Computed values

At the HSE06 hybrid DFT level, triclinic Y8Si3Ge5O28 (space group P1, no. 1) shows a ρ_calc of 4.766 g cm⁻³, a mean nearest-neighbour distance of 1.792 angstrom, a lattice parameter a of 6.732 angstrom, a cell parameter along the b axis of 6.762 angstrom, a c of 12.30 angstrom and an average nearest-neighbor distance around Ge (CN = 4) of 1.752 angstrom.

According to r2SCAN meta-GGA, monoclinic Ga2AlInAs2Sb2 (space group Cm, no. 8) has a ρ_calc of 5.145 g cm⁻³, a mean nearest-neighbour distance of 2.542 angstrom, a lattice parameter a of 15.71 angstrom, a cell parameter along the b axis of 4.247 angstrom, a c of 7.351 angstrom and a cell angle beta (conventional cell) of 117.4 deg.

At the r2SCAN meta-GGA level, BaSrAu2AsP (space group C2221) shows a ρ_calc of 7.860 g cm⁻³, a mean nearest-neighbour distance of 2.758 angstrom, a lattice parameter a of 6.294 angstrom, a cell parameter along the b axis of 15.45 angstrom, a c of 6.297 angstrom and an average nearest-neighbor distance around P (CN = 3) of 2.464 angstrom.

At the r2SCAN+D3(BJ) level, Cu2VSeS3 (space group Cm) shows a ρ_calc of 4.030 g cm⁻³, a mean nearest-neighbour distance of 2.209 angstrom, a lattice parameter a of 7.559 angstrom, a cell parameter along the b axis of 7.701 angstrom, a c of 5.004 angstrom and a cell angle beta (conventional cell) of 92.07 deg.